First-principles data

Pb2MgSSe2 in Immm, ε_biax = +1% in the (010) plane; PBE0@PBE; theoretical lowest direct bandgap 2.105 eV
SbTeI in P2_1/c; optB88-vdW; theoretical bandgap 0.9 eV; vs lab value: SbTeI (phase not stated): optical gap 1.28 eV (in the basal plane, E perpendicular to c)
ScGaGeO in R-3m; LAK; electronic DOS in a window of about ±0.2 eV centered on the Fermi energy 0.114 states/eV per atom
hexagonal close-packed Ir, ε_biax = +2% in the (0001) plane; PBEsol; lowest optical phonon frequency at Γ (imaginary shown as negative) 127.2 cm-1